crystal  symmetry  theory  result
rhombohedral Zn$_2$AuBa  R3m, No. 160  r²SCAN  density 7.636 g/cm3; average nearest-neighbor distance 2.797 Å; lattice parameter along the a axis 4.500 Å; cell length c 17.30 Å; average of the 6 shortest interatomic distances from the Au site 2.683 Å
AgAlSnTeS3  P1, triclinic  r²SCAN  density 4.248 g/cm3; average nearest-neighbor distance 2.381 Å; lattice parameter along the a axis 5.795 Å; lattice parameter b 6.093 Å; cell length c 6.544 Å; average bond length from Te to its 3 closest atoms 2.717 Å